zinc-blende GaP [F-43m], vanadium replacing Ga
functional: HSE06
r_min(V–P), charge state q = 0: 2.36 Å
V off-site displacement, q = 0: 0.07 Å
r_min(V–P), charge state q = -1: 2.39 Å
V off-site displacement, q = -1: 0.10 Å

zinc-blende InP [F-43m], vanadium (V, which isn't a vacancy) on In's site
functional: DD-RSH-CAM
r_min(V–P), charge state q = 0: 2.43 Å
V off-site displacement, q = 0: 0.06 Å
r_min(V–P), charge state q = -1: 2.48 Å
V off-site displacement, q = -1: 0.09 Å